Computed values

formula & symmetry & system & method & remark & result \\
\hline
cubic BN & - & magnesium atom occupying a boron lattice site (Mg$_{B}$), charge state +1, 2 unpaired electrons, free-carrier scattering neglected, defect concentration 1 × 10²⁰ cm⁻³, T = 300 K, RTA & r2SCAN + T-matrix and Boltzmann transport & this method missed its lab check on dopants that give free carriers; the defect's scattering is probably a little low; leaves out scattering by the defect's spin or reorientation; rough, as its spin state depends on the k-points; sensitive to a small gap between the defect's levels & frequency up to which the spectral thermal conductivity integrates to 50% of κ$_{lat}$ 6.4 THz; MFP below which phonons contribute 50% of the lattice thermal conductivity 250 nm \\
interstitial H near the interface of amorphous Al2O3 on bixbyite In2O3(001) & - & 7.3 Å into the bixbyite In2O3 from interface 1, bonded to 1 O at charge +1, bonded to 2 In at charge -1 & r2SCAN & one site in one model; a metastable level in HSE06; the same calculation in HSE06 missed its lab check & ε(0/-1) relative to the valence band maximum of bixbyite In$_{2}$O$_{3}$ 1.62 eV \\
the gas-phase dissociation ZnMe2(thf) → ZnMe2 + THF & - & thf: tetrahydrofuran & B2GP-PLYP-D3(BJ)//ωB97X-D3(BJ) & not checked against measurements & 0 K bond dissociation energy 0.29 eV \\
bare Ru(0001) slab & - & reaction RuCpEt(CO)2 → Ru(C5H5)Et(CO)* + CO* (RuCpEt(CO)2 = dicarbonyl(cyclopentadienyl)(ethyl)ruthenium) at a full inhibitor layer of (dimethylamino)trimethylsilane (bound by SiMe3(NMe2) → SiC5H14N* + ½ H2; 1.9 per nm²), less one molecule per cell,, slab cell with a surface area of 1.57 nm² & r2SCAN+rVV10 & - & Bader charge of the reacting C atom at the transition state 0.38 e \\
wurtzite GaN & P63mc & Au on Ga's site, with the pure elements as reservoirs & rev-vdW-DF2 with HSE06 band edges & not checked against measurements & ΔH$_{f}$ (E$_{F}$ = E$_{VBM}$ + E$_{g}$/2) 6.24 eV; most stable charge state with the Fermi level at midgap 0.00 e \\
aqueous cleavage of the Si-N bond of Si(OH)3-NHSiH3 (a cluster model of silicon nitride) by NH2OH (by its O) & - & associative attack at 1 molar etchant, with 3 more water molecules included explicitly & LC-ωPBE-D3(BJ)/SMD//B3LYP-D4 & this method missed its lab check; the change with temperature is unreliable; ωB97M-V's Si-N barriers are far below those from measured etch rates & common logarithm of the transition-state theory (TST) rate per bond per second in 1 molar etchant at 80 °C -0.5 \\
the gas-phase reaction Hf(NMe2)3(OiPr) → Hf(NMe2)2(OiPr) + NMe2 & - & - & CCSD(T)//PBE0-D3(BJ) & not checked against measurements & BDE_298 393.9 kJ mol⁻¹ \\
gas-phase dissociative electron attachment e⁻ + Hdmpd → CH3C(CH)CH3 + CH3CCH2⁻ & - & parent molecule: 2,4-dimethyl-1,3-pentadiene & r2SCAN-D4//ωB97X-D3(BJ) & not checked against measurements & thermodynamic threshold energy at 0 K 3.92 eV \\
aqueous [Ni(P2O7)(H2O)4]²⁻ & - & octahedral, triplet, ligand bound by 2 phosphoryl O; ligand, in any protonation state: pyrophosphate & B3LYP-D4/C-PCM with 12 explicit outer waters & - & average bond distance between Ni and the phosphoryl O of the ligand 2.067 Å; mean Ni–O(aqua) distance 2.114 Å; number of hydrogen bonds donated to outer-sphere water molecules 3; number of HOH···solute hydrogen bonds from the outer waters 12 \\
GaSb & F-43m & interstitial Na at the intrinsic stacking fault on (111), charge +1 & PBEsol on r2SCAN geometries & not checked against measurements & minimum segregation energy over sites in the planar fault, for the side of the polar fault on which the defect has the lower energy, negative if bound to the fault -0.243 eV \\
fluorine incorporated in place of oxygen in an amorphous InGaZnO$_{4}$ network quenched at 270 kelvin per picosecond & - & on the oxygen site formerly bound to gallium at 1.87 Å, zinc at 2.03 and 2.05 Å and indium at 2.26 Å & r2SCAN & a learned potential made the glass; not checked against measurements; one site in one model; in a larger cell the conduction band may take its electrons; includes a lasting rearrangement of the glass & (1+/1-) thermodynamic transition level below the conduction band edge -0.83 eV \\
an O vacancy near the interface of Al2O3 on Al0.25Ga0.75N(0001) & - & 1.1 Å into the amorphous Al2O3 from interface 2, the N face, (000-1), of Al0.25Ga0.75N against Al2O3, at a site bonded to 3 Al & TASK & one site in one model; a nearby site is lower; a lower state of another sort isn't counted; the defect moves or rebonds away from this site; a lower structure may be missing; the same calculation in HSE06 missed its lab check & (+2/0) charge transition level above the VBM of Al$_{0.25}$Ga$_{0.75}$N 1.00 eV \\